{"formula": "MgHg4STe4", "sg": "I-4m2", "case": "-0.75% isotropic strain within the (001) plane", "xc": "MACE-MPA-0 (machine-learned potential)", "remark": "without LO-TO splitting", "ω_max(Γ) [1/cm]": 243}
{"formula": "ScLaSi2", "sg": "Amm2", "xc": "HSE06", "remark": "without LO-TO splitting", "ω_max(Γ) [1/cm]": 356}
{"formula": "Sn3SSeTe", "sg": "Cm", "xc": "PBEsol", "maximum zone-centre vibrational frequency of the computational cell [1/cm]": 190.4}
{"formula": "Co5As", "sg": "Cmmm", "xc": "HSE06", "remark": "doubtful: the cell isn't fully relaxed", "formation energy [eV/atom]": -0.1}
{"formula": "BiSbIn2O6", "sg": "R3", "xc": "BEEF-vdW", "orientationally averaged effective hole mass (harmonic average) [m₀]": 2.611, "G_H [GPa]": 24.67, "Hill Young's modulus E_H [GPa]": 63.15, "maximum zone-centre vibrational frequency of the computational cell [1/cm]": 594.0, "formation energy referenced to the R3c phases of BiInO3 and SbInO3 [meV per atom]": 13.23, "VRH Poisson's ratio": 0.280}
{"formula": "Ca3Hf2PbO9", "sg": "P-3m1", "xc": "SevenNet-l3i5 (machine-learned potential)", "formation energy [eV/atom]": -2.7}
{"formula": "CaPbF6", "sg": "Fm-3m", "case": "at 8 GPa", "xc": "GW (G0W0 from r²SCAN)", "theoretical bandgap energy [eV]": 8.2}
{"formula": "GaAl4As4Bi", "sg": "I-4m2", "xc": "PBEsol", "formation energy [eV/atom]": -0.3}
{"formula": "chalcopyrite AuInTe2", "xc": "r²SCAN", "lowest zone-center optical phonon frequency (negative if imaginary) [1/cm]": 15.76}
{"formula": "SrCu4Sb2", "sg": "R-3m", "xc": "rev-vdW-DF2", "formation energy [eV/atom]": -0.3}
{"formula": "CsLi2Bi", "sg": "Pmmn", "xc": "r²SCAN", "formation energy [eV/atom]": -0.6}
{"formula": "L12 NbRu3", "sg": "Pm-3m", "case": "-2.4% isotropic strain within the (111) plane", "xc": "optB88-vdW", "lowest zone-center optical phonon frequency (negative if imaginary) [1/cm]": 129.8}
{"formula": "Hg7Cu", "sg": "Fmmm", "xc": "r²SCAN+D3(BJ)-ATM", "density of states N(E) averaged over approximately E_F ± 0.2 eV [states/eV per atom]": 0.335}
{"formula": "Rb2NaLiTe2", "sg": "P-4m2", "xc": "G0W0+BSE", "589 nm refractive index with excitonic contributions included": 2.205}
{"formula": "PdPt2Cu", "sg": "P4/mmm", "xc": "PBEsol", "maximum zone-centre vibrational frequency of the computational cell [1/cm]": 248.6}
{"formula": "Al2S2Se", "sg": "I41md", "xc": "r²SCAN+D4", "mean clamped-ion dielectric constant": 4.389, "long-wavelength index of refraction (isotropic average)": 2.095, "birefringence Δn (n_e − n_o)": -0.042}